Formula & Space group & System & Functional & Remark & Result \\
\hline
AsGa & F$\bar{4}$3m & Mn_Ga substitutional defect at a 90° Shockley partial with As core, Burgers vector 1/6⟨112⟩, line along ⟨110⟩, glide plane (111), core structure: glide set, with the double-period reconstruction, one defect per 16.0 Å of line & dielectric-dependent r2SCAN hybrid on r2SCAN geometries & the same calculation in r2SCAN missed its lab check in Si; includes the potential of a charged line, which depends on the cell & binding energy to the dislocation (positive if they attract, charge -1) 0.76 eV \\
Si & Fd$\bar{3}$m & K_i at the interstitial-type Frank partial, Burgers vector 1/3⟨111⟩, line along ⟨110⟩, fault plane (111), core structure: 5/7 ring, with every atom fourfold, one defect per 15.4 Å of line & r2SCAN meta-GGA & this method missed its lab check & binding energy to the dislocation (positive if they attract, Fermi level at mid-gap, charge 0 at the core and +1 in the bulk) 3.06 eV; binding energy to the dislocation (positive if they attract, charge +1) 2.87 eV; binding energy to the dislocation (positive if they attract, charge 0) 3.41 eV \\
CSi & P6$_3$mc & In_Si at the Si core of the basal-plane 30° Shockley partial dislocation, 4H polytype, Burgers vector 1/3⟨1-100⟩, line along ⟨11-20⟩, glide plane (0001), core structure: glide set, with its core atoms paired along the line, one defect per 12.3 Å of line & HSE06 on r2SCAN geometries & the same calculation in r2SCAN missed its lab check in Si & binding energy to the dislocation (positive if they attract, charge -1) 0.74 eV \\
Ge & Fd$\bar{3}$m & lithium interstitial at the 90° Shockley partial, Burgers vector 1/6⟨112⟩, line along ⟨110⟩, glide plane (111), core structure: glide set, with the double-period reconstruction, one defect per 16.1 Å of line & dielectric-dependent r2SCAN hybrid on r2SCAN geometries & the same calculation in r2SCAN missed its lab check in Si; an electronic state is unsure & binding energy to the dislocation (positive if they attract, charge +1) 0.28 eV \\
Mo & Im$\bar{3}$m & B interstitial at the 1/2⟨111⟩ screw dislocation, b = 1/2⟨111⟩, ξ ∥ ⟨111⟩, defect repeated periodically every 8.1 Å along the line & r2SCAN on PBEsol geometries & this method missed its lab check in other metals & binding energy to the dislocation (positive if they attract) 1.81 eV \\
InP & F$\bar{4}$3m & Si substituting for In at the In core of a 30° Shockley partial, Burgers vector 1/6⟨112⟩, line along ⟨110⟩, glide plane (111), core structure: glide set, with its core atoms paired along the line, one defect per 16.7 Å of line & HSE06 on r2SCAN geometries & the same calculation in r2SCAN missed its lab check in Si; includes the potential of a charged line, which depends on the cell & binding energy to the dislocation (positive if they attract, Fermi level 0.83 eV above the valence band) 0.74 eV; binding energy to the dislocation (positive if they attract, Fermi level 1.33 eV above the valence band) 0.74 eV \\
GaN & P6$_3$mc & substitutional O on the N site at a mixed-type threading dislocation with b = a + c, 1/3⟨11-23⟩ dislocation on (1$\bar{1}$00), line parallel to [0001], energetically preferred core among those found, defect–defect distance along the line 10.4 Å & HSE06 on r2SCAN geometries & the same calculation in r2SCAN missed its lab check in Si; may not be converged with the cell's size; the clean core glided as it trapped holes & binding energy to the dislocation (positive if they attract, Fermi level 1 eV above the valence band) 1.36 eV; binding energy to the dislocation (positive if they attract, Fermi level 2.79 eV above the valence band) 2.22 eV \\
Ru & P63/mmc & W on Ru's site at the basal ⟨a⟩ edge dislocation, Burgers vector 1/3⟨11-20⟩, line along ⟨1-100⟩, glide plane (0001), one defect per 9.3 Å of line & r2SCAN on PBEsol geometries & this method missed its lab check in other metals & binding energy to the dislocation (positive if they attract) 0.44 eV \\
Cu & Fm-3m & In on Cu's site at the 1/2⟨110⟩ edge dislocation, Burgers vector 1/2⟨110⟩, line along ⟨112⟩, glide plane (111), one defect per 8.7 Å of line & DFT (PBEsol) & the same calculation in r2SCAN missed its lab check & binding energy to the dislocation (positive if they attract) 0.44 eV \\
W & Im-3m & Ga on W's site at the 1/2⟨111⟩ screw dislocation, Burgers vector 1/2⟨111⟩, line along ⟨111⟩, one defect per 8.2 Å of line & RPBE on PBEsol geometries & the same calculation in r2SCAN missed its lab check & binding energy to the dislocation (positive if they attract) 0.72 eV \\
Co & P63/mmc & Hf on Co's site at the basal ⟨a⟩ edge dislocation, Burgers vector 1/3⟨11-20⟩, line along ⟨1-100⟩, glide plane (0001), one defect per 8.7 Å of line & RPBE & the same calculation in r2SCAN missed its lab check in other metals & binding energy to the dislocation (positive if they attract) 0.77 eV \\